According to HSE06, tetragonal Ag2 B1 Se4 Tl1 (space group I-4, #82) has a calculated smallest direct gap of 1.032 eV.
At the PBEsol level, rhombohedral F6 In2 Rb1 Y1 (space group R3, #146) shows a formation energy of -2.79 eV per atom.
According to SOGGA, tetragonal Al1 B2 N3 (space group I-4m2, #119) (+1% isotropic strain within the (001) plane) has an energy relative to the unstrained cell of 2.577 meV/atom and a mean in-plane stress, positive in tension of 5.906 GPa.
At the PET-OMAD-S (machine-learned potential) level, tetragonal Cs3 K1 S2 (space group P-4m2, #115) shows a formation energy of -1.06 eV per atom.
At the PBEsol level, rhombohedral F6 Ni1 Sc1 (space group R-3, #148) (at 6 GPa) (remark: doubtful) shows a volume of 10.9 Å³ per atom.
At the rVV10 level, monoclinic Al4 S4 Se1 Te1 (space group Cm, #8) shows a formation energy of -0.96 eV per atom.
According to HSE06, cubic As3 In4 Sb1 (space group Pm-3m, #221) has a formation energy of -0.03 eV per atom.
According to r2SCAN+rVV10, trigonal Ba1 Ir1 O6 Si1 (space group P312, #149) (under uniaxial strain of +1% in the [11-20] direction) has a volume of 13.7 Å³ per atom.
According to HSE06, hexagonal Hf2 N6 Nb1 Zr3 (space group P-6m2, #187) has a calculated band gap of 0.00 eV.
According to HSE06, Ge6SiC (space group Pm) has a density of states within about 0.4 eV of the Fermi level of 0.084 states/eV per atom.
At the BEEF-vdW level, CuPt-type InGaP2 (+2% isotropic strain within the (10-10) plane) shows a volume of 24.5 Å³ per atom.
At the HSE12s level, cubic calcium magnesium silicide (space group F-43m, #216) shows a mean electron effective mass of 0.33 electron masses.
At the r2SCAN level, monoclinic Ba1 Ca1 S4 Sr2 (space group P2/m, #10) shows a calculated band gap of 2.73 eV.
At the PBEsol level, triclinic Ag1 Br1 Cl3 In1 (space group P1, #1) shows a volume of 31.3 Å³ per atom.
According to HSE06, In7Zn2 (space group P-31m) has a formation energy of 0.05 eV per atom.
At the vdW-DF-cx level, wolframite-type scandium orthotantalate shows a calculated smallest direct gap of 4.080 eV.
At the r2SCAN level, tetragonal Cr1 Mn2 Pt1 (space group P4/mmm, #123) (remark: doubtful: it relaxed to a cell whose proportions differ from the given one's by over 8%) shows a calculated band gap of 0.00 eV.
At the HSE06 level, orthorhombic Hg1 Se1 Sn1 (space group Cmme, #67) (-1% isotropic strain within the (001) plane) shows a calculated band gap of 0.00 eV.
According to HSE06, Cs2RbAlF6 (space group Fm-3m) has a calculated smallest direct gap of 8.910 eV.
According to HSE06, orthorhombic As3 S1 Sc4 (space group Cmmm, #65) has a bulk modulus of 96 GPa.
At the r2SCAN+rVV10 level, tetragonal Ni1 Pd2 Sc3 (space group P4/mmm, #123) shows a density of states within about 0.2 eV of the Fermi level of 0.583 states/eV per atom.
At the r2SCAN level, rhombohedral Hg7 Se6 Te1 (space group R3m, #160) shows a volume of 30.4 Å³ per atom.
According to WC, L12 Pt3Pb has a formation energy of -0.11 eV per atom.
At the r2SCAN level, cubic Cu1 N1 V3 (space group Pm-3m, #221) (keeping the Co3CuN lattice) shows a density of states within about 0.2 eV of the Fermi level of 0.816 states/eV per atom.
According to PBEsol, tetragonal Cl4 Cu2 Zn1 (space group P-42m, #111) (remark: without LO-TO splitting) has a highest zone-center phonon frequency of 283 cm⁻¹.
According to PET-MAD-S 1.6 (machine-learned potential), rhombohedral As2 Na4 Zn1 (space group R-3m, #166) (-1.6% isotropic strain within the (0001) plane) (remark: without LO-TO splitting) has a highest zone-center phonon frequency of 339 cm⁻¹.
According to LDA, tetragonal Co2 V1 Zn1 (space group P4/mmm, #123) (shear strain of +4.5% between the [110] and [001] directions) (remark: without LO-TO splitting) has a highest zone-center phonon frequency of 300 cm⁻¹.
According to PBEsol, orthorhombic Bi1 In1 O4 (space group Cmmm, #65) (+0.75% isotropic strain within the (001) plane) has a lowest optical phonon at the zone centre (negative if imaginary) of 65.25 cm⁻¹.
At the r2SCAN level, tetragonal Au1 Hf1 Mo1 Zr1 (space group P4mm, #99) shows a density of 12.32 g/cm³, a mean distance to the nearest neighbour of 2.877 Å, a lattice constant a of 3.398 Å, a lattice constant c of 6.568 Å and a mean distance from the Au site to its 8 nearest neighbours of 2.968 Å.
At the r2SCAN level, BaPd2Zn2 (space group Fmmm) shows a density of states within about 0.4 eV of the Fermi level of 0.345 states/eV per atom and a highest zone-centre vibration of the computed cell of 176.8 cm⁻¹.
At the PET-OMAD-S (machine-learned potential) level, monoclinic Al1 In1 Se2 (space group Cc, #9) shows a lowest optical phonon at the zone centre (negative if imaginary) of 32.34 cm⁻¹.
According to PBEsol, tetragonal Hg1 Mg1 S4 Zn2 (space group I-42m, #121) (keeping the MgHgZn2Se4 lattice) has a calculated smallest direct gap of 1.077 eV.